DFT results

hybrid DFT (HSE06) run on Ga4Co3(0001) in R-3m, t_film = 6.4 Å (remark: doubtful: it includes the strain energy of another functional's geometry) finished: surface energy = 1.51 J m-2
optB88-vdW run on Ba3O2 in I41md, (110) surface, 5.5 Å film (remark: doubtful: it includes the strain energy of another functional's geometry) finished: surface energy = 0.61 J m-2
DFT (r2SCAN) run on Ni3V(0001) in P63/mmc, t_film = 8.2 Å finished: surface energy = 2.38 J m-2
DFT (r2SCAN) run on IrGe in Pnma, (100) surface, 11.1 Å film finished: surface energy = 2.23 J m-2
PET-OMat-S (machine-learned potential) run on PtNiGe2 in P21/m, (010) surface, 7.2 Å film finished: surface energy = 1.13 J m-2
DFT-PBEsol run on Ca6GaAl in I4/mmm, (100) surface, 7.9 Å film finished: surface energy = 0.62 J m-2
PET-OMat-S (machine-learned potential) run on Bi2ZnLa6(10-10) in P-62m, t_film = 22.4 Å finished: surface energy = 0.62 J m-2
hybrid DFT (HSE06) run on W4Nb5(110) in I4/mmm, t_film = 13.7 Å (remark: doubtful: it includes the strain energy of another functional's geometry) finished: surface energy = 2.81 J m-2
DFT-PBEsol run on rutile titanium dioxide(110), t_film = 13.0 Å finished: surface energy = 0.53 J m-2; vs expt.: TiO2 (rutile, P42/mnm): mean surface energy 2.2 J/m² (anhydrous surface)
DFT-PBEsol run on In4HgAs4Se(11-20) in R3m, t_film = 6.5 Å finished: surface energy = 0.50 J m-2
MS1 run on SnTiZr(10-10) in P-62m, t_film = 19.3 Å (remark: doubtful: it includes the strain energy of another functional's geometry) finished: surface energy = 2.01 J m-2
HISS run on Au5Pd4(100) in I4/mmm, t_film = 8.5 Å (remark: doubtful: it includes the strain energy of another functional's geometry) finished: surface energy = 1.44 J m-2
DFT (LDA) run on Zn2HfSc(110) in Fm-3m, t_film = 4.6 Å (remark: doubtful: it includes the strain energy of another functional's geometry) finished: surface energy = 1.89 J m-2
hybrid DFT (HSE06) run on Al3PtTaTi(010) in Amm2, t_film = 11.6 Å (remark: doubtful: it includes the strain energy of another functional's geometry) finished: surface energy = 2.03 J m-2
HSE12 run on AlTaY(100) in P4/nmm, t_film = 4.1 Å (remark: doubtful: it includes the strain energy of another functional's geometry) finished: surface energy = 1.66 J m-2
HSE12+SOC run on BiHgCsF6(11-20) in P312, t_film = 12.5 Å (remark: doubtful: it includes the strain energy of another functional's geometry) finished: surface energy = 0.10 J m-2